Pt9CuZn2 (space group P4/mmm), neutral Cu-on-Pt antisite (site 1 of 4), 48-atom cell
functional: mTASK
average DOS within approximately ±0.4 eV of the Fermi level: 0.696 states/eV per atom

Pt3Pd3Zn (space group P63/m), neutral O interstitial, 28 atoms per supercell
functional: OFR2
average DOS within approximately ±0.4 eV of the Fermi level: 1.151 states/eV per atom